Computed values

[PBEsol] Ti2Hf2C3 (space group C2/m): formation energy = -0.9 eV/atom
[sX-LDA] ZnGeP2 (space group Pmm2) (remark: doubtful: it includes the strain energy of another functional's geometry): energy relative to the I-42d order = 39.48 meV/atom